molybdenum tungsten oxide MoW$_2$O$_9$ (space group No. 65)
functional: hybrid DFT (HSE06)
remark: doubtful: it includes the strain energy of another functional's geometry
energy of mixing ΔE$_{mix}$ (reference states: WO$_3$ and MoO$_3$, both in space group P6/mmm): 0.860 meV/atom